Calculated properties

SevenNet-l3i5 (machine-learned potential) run on intermetallic Ti2Nb2MoNi (space group P4mm, tetragonal) finished: shear modulus (Hill average) = 23.90 GPa, Young's modulus (Hill average) = 68.24 GPa, elastic constant C11 = 203.2 GPa, elastic constant C12 = 144.1 GPa, elastic constant C13 = 146.0 GPa, elastic constant C33 = 161.3 GPa
PET-OMat-S (machine-learned potential) run on CoSb2O6 (cobalt antimonate) (space group P-31m, trigonal) finished: shear modulus (Hill average) = 56.72 GPa, Young's modulus (Hill average) = 146.9 GPa, elastic constant C11 = 267.4 GPa, elastic constant C12 = 128.9 GPa, elastic constant C13 = 57.56 GPa, elastic constant C33 = 140.6 GPa
MACE-MPA-0 (machine-learned potential) run on Bi2FeAlO6 (space group P4/mmm) finished: shear modulus (Hill average) = 88.56 GPa, Young's modulus (Hill average) = 217.8 GPa, elastic constant C11 = 268.0 GPa, elastic constant C12 = 56.78 GPa, elastic constant C13 = 82.34 GPa, elastic constant C33 = 230.7 GPa
MACE-MPA-0 (machine-learned potential) run on Pd3NiGe4 (palladium nickel germanide) (space group Pm, monoclinic) finished: shear modulus (Hill average) = 41.12 GPa, Young's modulus (Hill average) = 110.2 GPa, Poisson's ratio (Hill average) = 0.340, longitudinal speed of sound in a polycrystal = 4.395 km/s, transverse speed of sound in a polycrystal = 2.164 km/s, elastic Debye temperature = 288.3 K